Computed values

K3Sn2O4F3 (space group I4/mmm)
functional: r2SCAN+rVV10
net magnetic moment μ: 0.00 μ_B/atom

PrMgAl (space group P-62m)
functional: DFT-PBE
remark: 4f moments left out
net magnetic moment μ: 0.00 μ_B/atom

SrMoO4 (strontium molybdate) (space group P4/nbm)
functional: DFT-r2SCAN
net magnetic moment μ: 0.00 μ_B/atom

NaSr2GdTe4 (space group I4/mmm)
functional: DFT-HSE06
net magnetic moment μ: 0.00 μ_B/atom

Ti3Fe3SiAs2 (space group P-62m)
functional: DFT-PBE
net magnetic moment μ: 0.00 μ_B/atom

YPb (space group I4_1/amd)
functional: DFT-r2SCAN
net magnetic moment μ: 0.00 μ_B/atom

ThMn2B2 (space group I4/mmm)
functional: DFT-r2SCAN
net magnetic moment μ: 0.77 μ_B/atom

Cu5ScS4 (space group C2/m)
functional: DFT-r2SCAN
net magnetic moment μ: 0.00 μ_B/atom

Li2YScO4 (space group I-4m2)
functional: DFT-r2SCAN
net magnetic moment μ: 0.00 μ_B/atom

RbLaMg4As4 (space group C2/c)
functional: DFT-r2SCAN
net magnetic moment μ: 0.00 μ_B/atom

Na3MgAsS (space group P2_1/m)
functional: r2SCAN+rVV10
net magnetic moment μ: 0.00 μ_B/atom

Ba2Mg2PtZn5 (space group P4mm)
functional: DFT-r2SCAN
net magnetic moment μ: 0.00 μ_B/atom

KBaTl4 (space group P-6m2)
functional: DFT-r2SCAN
net magnetic moment μ: 0.00 μ_B/atom

PbMgO3 (space group R3c)
functional: DFT-r2SCAN
net magnetic moment μ: 0.00 μ_B/atom

Zr3O4S2 (space group I4/mmm)
functional: DFT-r2SCAN
net magnetic moment μ: 0.00 μ_B/atom

demicheleite-(Br) (bismuth sulfobromide)
functional: r2SCAN+D4
net magnetic moment μ: 0.00 μ_B/atom